| crystal | space group | case | method | remark | result |
|---|---|---|---|---|---|
| FeSeS | P213, No. 198 | neutral missing Se atom (v_Se), 24-atom simulation cell | AM05 | - | net spin moment of the cell 0.088 μB; largest spin moment on one atom 0.050 μB |
| PbN2S2 | P212121, No. 19 | neutral antisite S on the Pb sublattice (S_Pb), 40-atom simulation cell | r²SCAN+rVV10 | - | mean outward shift of the defect site's first shell of neighbours -0.046 Å; largest shift of a host atom 0.583 Å |
| Sr3Pd3Ga2Sn intermetallic | Amm2, No. 38 | - | r2SCAN | doubtful: the cells may differ in a second way, such as a distortion that only some of them made, so their differences needn't come from the stated change | volume 23.5 Å³/atom |
| W2S3Te | P2/m | sheet, 1 layer | LDA | doubtful | hole mass (harmonic mean over directions) 0.501 m_e |
| Ir2CuZn5 intermetallic | I4/mmm, No. 139 | neutral antisite Cu on the Zn sublattice (Cu_Zn) (next to 4 Ir and 8 Zn), 32-atom simulation cell | HSE06 | - | density of states within about 0.4 eV of the Fermi level 0.245 states/eV per atom |
| Pd4Au5 intermetallic | I4/mmm, No. 139 | (110) slab, 12.0 Å slab | r²SCAN+D3(BJ)-ATM | - | calculated band gap 0.00 eV |
| ordered InP0.2As0.8 | I4/mmm, No. 139 | - | MACE-MPA-0 (machine-learned potential) | - | formation energy -0.03 eV/atom |
| Hf2In5 intermetallic | P4/mbm, No. 127 | (100) slab, 10.2 Å slab | r²SCAN+SOC | - | work function 3.84 eV |
| CaIn2SnBi2 | Pmc21 | (010) surface, 10.7 Å film | optB88-vdW | doubtful: it includes the strain energy of another functional's geometry | surface energy 0.54 J/m2 |
| FePt4Pd intermetallic | P4/mmm, No. 123 | (110) slab, 3.9 Å slab | PBEsol | - | work function 5.53 eV |
| MgHfNi4 | F-43m | neutral Mg vacancy, 24-atom cell, from the pure elements | LDA | doubtful: it includes the strain energy of another functional's geometry | formation energy 2.07 eV |
| iron niobium sulfide FeNb2S6 | - | Se incorporated on the S sublattice (Se_S) (site 1 of 3) in a sheet, substituted fraction x = 1/18 | PBEsol | doubtful | work function 5.63 eV |